Formula  Space group  Method  5s orbital population per Te atom (occupied states)  Te 5s-band center vs. VBM (occupied states) [eV]  5p orbital population per Te atom (occupied states)  Te 5p-band center vs. VBM (occupied states) [eV]
GeSb6Te10  R-3m  r²SCAN+rVV10  1.9  -11.45  4.2  -2.96